| Formula | Space group | Case | Theory | Electron-phonon coupling constant λ | Electrons' mean free path at 300 K [nm] |
|---|---|---|---|---|---|
| TiWCu | P4/nmm, no. 129 | (110) plane strained biaxially by +1.2% | DFT (r2SCAN) | 0.272 | 9.324 |
| WMoRu5Rh | Amm2, no. 38 | - | DFT (r2SCAN) | 0.388 | 7.351 |
| Ba2HfTaO6 | Fm-3m | - | DFT (r2SCAN) | 0.208 | 13.32 |
| WMo2 | Cmcm | - | DFT (PBEsol) | 0.364 | 13.81 |
| Ca2PdAu | Fm-3m, no. 225 | - | DFT (r2SCAN) | 0.349 | 11.55 |
| Zr4Mo | C2/m, no. 12 | using the Ta4Mo cell parameters | DFT (PBEsol) | 1.275 | 1.936 |
| Ta2ZrN3 | Ima2, no. 46 | using the Ta2NbN3 cell parameters | DFT (PBEsol) | 0.260 | 9.487 |
| LiAg2Al | Fm-3m, no. 225 | using the YAg2Al cell parameters | DFT (PBEsol) | 1.011 | 5.356 |